First-principles data

According to Boltzmann equation in r2SCAN+rVV10, In₃AlSb₄ (space group I-42m, No. 121) has a Wigner coherence term as a fraction of the total lattice thermal conductivity at 300 K (r2SCAN, Boltzmann transport) of 0.62 %, a κph anisotropy ratio (max/min, 300 K, r2SCAN-BTE) of 1.13, a lattice thermal conductivity along the least conductive direction at 300 K (BTE, r2SCAN) of 10.70 W/m-K, a mean phonon Γ/ω at 300 K (r2SCAN BTE) of 0.79 % and an average κL at 300 K (BTE, r2SCAN) of 11.63 W/m-K.